First-principles data

crystal	case	functional	result
gaseous Ru(OH)3	name: trihydroxoruthenium	ωB97M-V//ωB97X-D3(BJ)	positive-ion energy change on relaxing from the neutral's geometry -0.29 eV
gaseous Co(O2CH)2	name: bis(formato)cobalt	ωB97M-V//ωB97X-D3(BJ)	positive-ion energy change on relaxing from the neutral's geometry -0.84 eV; E(anion, rearranged minimum) − E(anion, neutral geometry) -0.77 eV
gaseous Fe(CO)5	name: pentacarbonyliron	ωB97M-V//ωB97X-D3(BJ)	positive-ion energy change on relaxing from the neutral's geometry -0.87 eV
gaseous InF(NH2)2	name: diamidofluoroindium	ωB97M-V//ωB97X-D3(BJ)	positive-ion energy change on relaxing from the neutral's geometry -0.89 eV
gaseous HfCl2Br2	name: dibromodichlorohafnium	ωB97M-V//ωB97X-D3(BJ)	positive-ion energy change on relaxing from the neutral's geometry -0.59 eV; ΔE for anion relaxation from the neutral equilibrium structure -0.55 eV
gaseous CH2Br2	name: dibromomethane	ωB97M-V//ωB97X-D3(BJ)	cation relaxation energy (E_rearranged − E_neutral geometry) -0.44 eV
gaseous AlH3(NH3)	name: amminetrihydridoaluminium	ωB97M-V//ωB97X-D3(BJ)	positive-ion energy change on relaxing from the neutral's geometry -1.08 eV
gaseous BCl2(OSiMe3)	name: dichloro(trimethylsiloxy)borane	ωB97M-V//ωB97X-D3(BJ)	positive-ion energy change on relaxing from the neutral's geometry -0.93 eV
gaseous CF4	name: carbon tetrafluoride	ωB97M-V//ωB97X-D3(BJ)	energy change of the cation on relaxation from the neutral geometry (cation consists of weakly bound fragments) -1.41 eV
gaseous SiF3(StBu)	name: (tert-butanethiolato)trifluorosilane	ωB97M-V//ωB97X-D3(BJ)	positive-ion energy change on relaxing from the neutral's geometry -0.39 eV
gaseous Co(CO)3	name: tricarbonylcobalt	ωB97M-V//ωB97X-D3(BJ)	positive-ion energy change on relaxing from the neutral's geometry -0.80 eV; ΔE for anion relaxation from the neutral equilibrium structure -0.33 eV
gaseous C6H5Br	name: bromobenzene	ωB97M-V//ωB97X-D3(BJ)	positive-ion energy change on relaxing from the neutral's geometry -0.17 eV
gaseous Sn(OH)(Me-amd)	name: (N,N'-dimethylacetamidinato)(hydroxo)tin	ωB97M-V//ωB97X-D3(BJ)	positive-ion energy change on relaxing from the neutral's geometry -0.46 eV
gaseous Zr(tBu)Cl3	name: (tert-butyl)trichlorozirconium	ωB97M-V//ωB97X-D3(BJ)	positive-ion energy change on relaxing from the neutral's geometry -0.75 eV; ΔE for anion relaxation from the neutral equilibrium structure -0.53 eV
gaseous Si2H3	name: disilenyl radical	ωB97M-V//ωB97X-D3(BJ)	positive-ion energy change on relaxing from the neutral's geometry -1.02 eV; ΔE for anion relaxation from the neutral equilibrium structure -0.05 eV
gaseous W(C2H4)(CO)5	name: pentacarbonyl(ethylene)tungsten	ωB97M-V//ωB97X-D3(BJ)	positive-ion energy change on relaxing from the neutral's geometry -0.20 eV